Calculations on As4Ir3RhSr2 (space group P-4m2, tetragonal) with DFT-r2SCAN yield a d_NN(Ir–As) of 2.46 angstrom, a d_NN(Rh–As) of 2.55 angstrom and a d_NN(Sr–As) of 3.25 angstrom. Calculations on C22H32N6O6 (space group P-1) with r2SCAN+rVV10 yield a formation enthalpy of -0.27 eV per atom. With DFT-r2SCAN, we obtain for CaCo6Sb4 (space group P-6m2, hexagonal) an occupation n_3d per Co atom of 8.0, a centre of gravity of the occupied Co 3d states with respect to the Fermi energy of -2.00 eV, an occupation n_5s per Sb atom of 1.6, a centre of gravity of the occupied Sb 5s states with respect to the Fermi energy of -10.42 eV, an occupation n_5p per Sb atom of 3.8 and a centre of gravity of the occupied Sb 5p states with respect to the Fermi energy of -4.15 eV. With DFT-r2SCAN, we obtain for PSc4Se2Te (space group P2/m, monoclinic) an ε_2 at 3 eV excluding the intraband (Drude) term of 5.5 and an ε_2 at 5 eV excluding the intraband (Drude) term of 8.9. With DFT-r2SCAN, we obtain for CoCu3Ti8 (space group P4/mmm, tetragonal) a bulk modulus B_0 of 136 GPa. With r2SCAN+rVV10, we obtain for Pr(HPO3)(H2PO2)·2H2O (space group P212121) (remark: 4f levels left out) a dE_g/dP of 172 meV/GPa, a calculated dE_g/d ln V of -3.50 eV, a calculated a_V (lowest direct gap) of -3.26 eV and an inverse volume compressibility of 20.3 GPa. Calculations on CsKTe5 (space group Cm, monoclinic) with r2SCAN+rVV10 yield a zz component of the Cs electric-field-gradient tensor in its principal axis system of -4.45 ×10²¹ V/m², an EFG asymmetry parameter η at the Cs site of 0.24, a magnitude of e²qQ/h at the Cs site of 0.369 MHz, a highest nuclear quadrupole resonance frequency of cesium of 0.079 MHz, a zz component of the K electric-field-gradient tensor in its principal axis system of -0.72 ×10²¹ V/m² and an EFG asymmetry parameter η at the K site of 0.21. With r2SCAN+rVV10, we obtain for C4H8N4O2 (space group P-1) a hull distance of 66 meV per atom, a cohesive energy of the solid of 4.58 eV per atom and a mass per unit volume of 1.56 g/cm³.